Simulation summary

Crystal; Symmetry; Case; Method; Remark; Result
dissociation of adsorbed MoOI₃ into adsorbed MoOI₂ and I on O-precovered Mo(110) (8.0 O atoms per nm²); -; surface cell area 1.12 nm²; RPBE//rev-vdW-DF2; "this method puts whole depositions too far uphill; the layer rearranges into a higher form than its reference, and a lower one may exist"; surface reaction energy ΔE, each adsorbate in its own cell -0.29 eV
amorphous Ga2O3; -; "Ga atom (with a share of the trapped electrons; neighbours O at 1.86, 1.92 and 1.94 Å; nearest metal Ga at 2.41 Å; 2.48 Å from the defect) at interstitial H (charge -1; as a hydroxyl; nearest metals Ga at 2.5 Å, Ga at 2.6 Å, Ga at 2.6 Å, Ga at 2.7 Å and Ga at 3.0 Å)"; r2SCAN meta-GGA; "not checked against measurements; a learned potential made the glass; metals trap two of the electrons, and in HSE06 such forms are almost never as stable as charge +1; without the cell's charged background, about 0.2 eV higher per unit of positive charge; with the core hole its sign may differ"; "initial-state chemical shift of the Ga 1s binding energy from its mean in the defect-free film -0.12 eV; initial-state Ga 1s core-level binding energy shift relative to the same atom in the defect-free structure -0.51 eV"
Cu₂O(100) with 5.6 bridging OH/nm² (model of native copper oxide); -; reaction AlMe3 → AlMe2* + Me* (AlMe3 = trimethylaluminium), 1.43 nm² supercell; r2SCAN+rVV10; the saddle covers only part of the step; "Bader charge on the reacting Cu atom in the transition state 0.61 e; Bader charge on the reacting O atom in the transition state -1.35 e; Bader charge on the reacting Al atom in the transition state 2.42 e; Bader charge on the reacting C atom in the transition state -0.59 e"
reaction of adsorbed Ti(NH₂)Br to give adsorbed Ti(HBr)(NH) on a slab of TiN(100) terminated by N/Ti; -; -; rev-vdW-DF2; -; "stretched N-H bond length in the TS geometry (bond breaking) 2.79 Å; d(Br–H) at the transition state for the incipient bond 1.46 Å; abs(ν_imag) at the TS, rigid slab 331 1/cm; q_Bader(ads) at the TS 0.15 e; ZPE(TS) − ZPE(reactant state) -0.21 eV"
reaction MoH2Cp2* → MoHCp2* + H* on Mo/N-terminated β-Mo2N(001); -; -; harmonic transition-state theory on optB88-vdW//rev-vdW-DF2; "the same calculation in rev-vdW-DF2 missed its lab check on barriers; it probably has a faster way to split"; "log10(kf/s⁻¹) at 200 °C 8.9; log10(kf/s⁻¹) at 300 °C 9.7; log10(kf/s⁻¹) at 400 °C 10.3; log10(k_rev/s⁻¹) at 300 °C, per site at unit coverages 10.9; log₁₀ of the surface reaction probability per collision from the gas phase at 300 °C 0.0"
Co at the (10-13)[1-210] symmetric tilt grain boundary in hcp Ru; -; substituting for Ru, 2.25 solute atoms per nm²; DFT-LDA; the functionals differ on the solute's moment; magnetic moment at the Co solute site 0.00 μ_B
zinc indium gallium oxide ZnInGaO₄; R3m; Y replacing Ga, ordered model, charge q = 0, n_def = 1×10²⁰ cm⁻³; HSE06 (partly with r2SCAN force constants) + T-matrix and Boltzmann transport; "the same calculation in r2SCAN missed its lab check; the real, disordered material conducts heat much less well"; "average phonon-defect scattering rate at 0.5 THz due to the mass difference only 0.00040 ns⁻¹; average phonon-defect scattering rate at 1 THz due to the mass difference only 0.0064 ns⁻¹; average phonon-defect scattering rate at 1.5 THz due to the mass difference only 0.035 ns⁻¹; average phonon-defect scattering rate at 2 THz due to the mass difference only 0.11 ns⁻¹; average phonon-defect scattering rate at 3 THz due to the mass difference only 0.20 ns⁻¹; average phonon-defect scattering rate at 4 THz due to the mass difference only 2.4 ns⁻¹"
reaction cyclo[C(CH2CH3)(SiH)CHCHCHCH]* → (EtCp)* + SiH* on Ni/Si-terminated NiSi(010) (axes b < a < c); -; -; RPBE//rev-vdW-DF2; -; activation barrier relative to the adsorbed reactant 0.75 eV
Al; Fm3̄m; defect pair of silicon and off-center fluorine, each replacing one aluminum atom,, separated by 4.11 Å, their lattice sites by 2.82 Å, no host atom adjacent to both, 3 Al around F, 108-site supercell; r2SCAN meta-GGA; -; "V_rel(pair) − ΣV_rel(isolated defects) -0.3 Å³; greatest distance moved by a host atom 0.17 Å; Si Bader charge -1.60 e; closest Si-Al contact 2.74 Å; displacement of Si from the ideal lattice site 0.06 Å; F Bader charge -1.05 e"
monoclinic ZrO2; P21/c; C on O's site next to interstitial H, charge +3, at a 3-fold site of O, C1 symmetry; r2SCAN meta-GGA; -; "C–H bond length at the defect 1.088 Å; total spin moment m_spin 0 μ_B"
bare (0001) face of cobalt; -; "bis(cyclopentadienyl)cobalt adsorbed on a full inhibitor layer of (dimethylamino)trimethylsilane (bound by SiMe3(NMe2) → SiC5H14N* + ½ H2; 2.0 per nm²), 1.47 nm² supercell, gas pressure 10 Pa"; transition-state theory on r2SCAN+rVV10; "not checked against measurements; with estimated vibrations"; log₁₀ of the equilibrium fractional surface coverage of the undissociated molecule at 250 °C, reactions excluded -6.5
neutral Ga atom interacting with a neutral Hg atom in vacuum; -; lowest electronic state found, head-on collision, vs. center-of-mass energy; scalar-relativistic PBE0; not checked against measurements; "minimum interatomic separation R_min in a collision at 1000 eV 0.677 Å; minimum interatomic separation R_min in a collision at 3000 eV 0.4994 Å"